Calculations on the band of the bend of SiH bonded to Ge and two Si (2 modes per cell) at the reacting site after the step SiH3CH3(g) → SiH2CH3* + H* (at the two atoms of one dimer (bare Si and bare Ge)) on bare Si(001)-2×1 (simulation cell of 2.4 nm²) with rev-vdW-DF2 (remark: the product may have lower forms) yield an intensity-weighted harmonic frequency ΣI_iω_i/ΣI_i of 591 1/cm.